Simulation summary

* Rb2HfCl2Br4 in C2/m: HISS calculated band gap 5.0 eV
* ordered Sr1.5Ca0.5Mg in #123, using the Ba3CaMg2 cell parameters: DFT (PBEsol) electron-phonon resistivity at 300 K 31 uOhm cm
* Au5Ag in #123: optPBE-vdW DOS within ~0.2 eV of EF 0.303 states/eV per atom
* Al6P3As2Sb in P-4m2: r2SCAN meta-GGA electron effective mass 0.29 m_0
* Cu2Al2SeS3 in C2: B3PW91 V/N 20 A^3/atom
* aluminum vanadate (AlVO4) in #13: r2SCAN meta-GGA (remark: without LO-TO splitting) highest Γ-point phonon frequency 857 cm-1
* YScAl4 in #216: SOGGA lowest zone-centre optic mode frequency (negative when imaginary) 179.4 cm-1
* Hf2TiSe6 in #148, (0001)-plane biaxial strain: +1.5%: r2SCAN+D3(BJ) unit-cell edge length a 6.483 Å, c-axis lattice parameter 18.30 Å, theoretical density 6.570 g/cm³, mean NN distance 2.607 Å, minimum first-shell distance around Ti 2.590 Å, maximum distance from Ti to its first-shell neighbors 2.590 Å
* Ag2ZnSiSe4 in #82: DFT-LDA V/N 23 A^3/atom
* CaCu4P2 in #166: MACE-MPA-0 (machine-learned potential) (remark: without LO-TO splitting) highest Γ-point phonon frequency 270 cm-1
* ordered Mg0.25Cd0.25Hg0.5Te in #6: PBEsol+D3(BJ) electron effective mass 0.06 m_0
* MoV4 in I4/m, on the lattice of MoFe4: DFT (PBEsol) lowest zone-centre optic mode frequency (negative when imaginary) 230.8 cm-1
* Rb2AsF5 in #107, using the Cs2AsF5 cell parameters: DFT-LDA (remark: without LO-TO splitting) highest Γ-point phonon frequency 599 cm-1
* SrSn2Te3 in #164: TM formation energy -0.8 eV atom⁻¹
* Au3Mn2 in I4/mmm: rev-vdW-DF2 (remark: not the ground state; doubtful: it includes the strain energy of another functional's geometry) formation energy 0.0 eV atom⁻¹
* Cd3HgZn2Te6 in #8, (100)-plane biaxial strain: +2%: Stillinger-Weber (force field) strain energy 4.943 meV per atom, half-trace of the in-plane stress tensor (compression negative) 1.227 GPa
* ordered MgBiS2I0.5Br0.5 in #8: DFT (PBEsol) Voigt–Reuss–Hill shear modulus 25.37 GPa, E_VRH 63.55 GPa, highest Gamma-point phonon wavenumber of the calculated cell 324.1 cm-1, mixing energy relative to MgBiS2Br and MgBiS2I in the C2/m structure -2.922 meV per atom, Poisson's ratio (Voigt–Reuss–Hill average) 0.252, longitudinal sound velocity vl (polycrystalline) 3.721 km s⁻¹
* bromosilane (SiH3Br) in #36: GW (G₀W₀@PBE) calculated band gap 7.6 eV
* NbW4Mo in #12: TPSS calculated band gap 0.0 eV
* ordered CaMg0.5Zn1.5 in #166: HSE06 hybrid DFT V/N 23 A^3/atom
* AgZnVO4 in #82: r2SCAN+rVV10 (remark: doubtful) hole eff. mass (directional harmonic avg.) 5.489 m_0
* Hf2MnPd in #225: DFT (PBEsol) DOS within ~0.2 eV of EF 0.838 states/eV per atom, mean Fermi velocity ⟨vF⟩ 3.699 10⁵ m/s, Voigt–Reuss–Hill shear modulus 56.71 GPa, E_VRH 153.6 GPa, elastic stiffness constant C11 245.5 GPa, elastic stiffness constant C12 140.3 GPa
* ZnHg2Te3 in #24: rVV10 calculated band gap 0.0 eV
* V4FeW3 in #229: DFT (PBEsol) DOS within ~0.2 eV of EF 0.542 states/eV per atom